Computed values

Calculations on Bi5CoFe4O15 (P1) with r2SCAN+U yield an electron mass (at 21° from [1−10]) of 13 m_e and an electron mass (at 4° from [110]) of 23 m_e.

Calculations on La2Ni4PtSb3 (P-4m2) with r2SCAN yield a states at Fermi level with spin-orbit coupling of 0.70 per eV per atom.

Calculations on Ag2AlSbTe4 (I-4) with r2SCAN+rVV10 yield a gap slope with pressure of -44.7 meV/GPa, a theoretical gap slope with log volume of 1.95 eV, a theoretical least direct gap slope with log volume of 1.08 eV and a hydrostatic bulk modulus of 43.7 GPa.

Calculations on Ti2Ni2Cu3 (C2/m) with r2SCAN yield an absorption of a small sphere in water (400 to 700 nm) of 8.7 μm²/μm³ and an absorption of a small sphere in water (700 to 1350 nm) of 4.4 μm²/μm³.

With HSE06, we obtain for Na2(HPO3F)2·5H2O (C2/c) a theoretical band gap of 7.33 eV.

Calculations on Ba6Ag5Sn (Immm) with r2SCAN yield a colour CIELAB (L*) of 66, a colour CIELAB (a*) of 1, a colour CIELAB (b*) of -12 and a colour CIELAB (C*) of 12.

With r2SCAN, we obtain for AmVS3 (Pnma) a theoretical whole band gap of the insulating spin of 0.94 eV.

Calculations on MgAg2In2 (Pmmn) with r2SCAN yield a states at the Fermi level per eV per atom of its element (Ag 4d) of 0.039, a states at the Fermi level per eV per atom of its element (In 5s) of 0.075 and a states at the Fermi level per eV per atom of its element (In 5p) of 0.41.

With r2SCAN+rVV10, we obtain for Ba8Pt3Cu (R-3m) a colour CIELAB (L*) of 74, a colour CIELAB (a*) of -11, a colour CIELAB (b*) of 28 and a colour CIELAB (C*) of 30.

With r2SCAN+rVV10, we obtain for Fr2NaNdBr6 (Fm-3m) a distance to the next valence band of 0.00 eV.

With r2SCAN, we obtain for Nb5Ge2As (I4/mcm) a field gradient Vzz (Ge) of 7.72 ×10²¹ V/m², a field gradient's asymmetry (Ge) of 0.53, a quadrupole coupling size (Ge) of 36.6 MHz, a highest NQR line (Ge) of 5.96 MHz, a field gradient Vzz (As) of 6.26 ×10²¹ V/m² and a field gradient's asymmetry (As) of 0.00.

With r2SCAN, we obtain for K2MgHfS4 (P2/m) a hole mass (along b) of 0.58 m_e, a hole mass (at 5° from a) of 1.7 m_e and a hole mass (at 5° from the normal to the ab plane) of 6.6 m_e.

Calculations on Y3Mg3Pd2Au (P-62m) with r2SCAN yield an electrons per atom (filled shells, Y 4d) of 2.2, a band centre from the Fermi level (filled shells, Y 4d) of -1.98 eV, an electrons per atom (filled shells, Pd 4d) of 9.4, a band centre from the Fermi level (filled shells, Pd 4d) of -3.43 eV, an electrons per atom (filled shells, Au 5d) of 9.7 and a band centre from the Fermi level (filled shells, Au 5d) of -5.40 eV.

With r2SCAN+rVV10, we obtain for Hg2PuCl8 (P-1) a mean Bader charge (Hg) of 0.94 e, a mean Bader charge (Pu) of 2.26 e and a mean Bader charge (Cl) of -0.52 e.

Calculations on YbCdSn (P-62m) with r2SCAN yield an electrons per atom (filled shells, Yb 5d) of 1.9, a band centre from the Fermi level (filled shells, Yb 5d) of -3.59 eV, an electrons per atom (filled shells, Yb 4f) of 13.8, a band centre from the Fermi level (filled shells, Yb 4f) of -0.40 eV, an electrons per atom (filled shells, Cd 4d) of 9.9 and a band centre from the Fermi level (filled shells, Cd 4d) of -9.75 eV.

With r2SCAN, we obtain for CsK2FeH6 (I4/mmm) a quadrupole coupling size (K) of 3.16 MHz, a highest NQR line (K) of 1.58 MHz, a field gradient Vzz (Fe) of -13.0 ×10²¹ V/m² and a field gradient's asymmetry (Fe) of 0.00.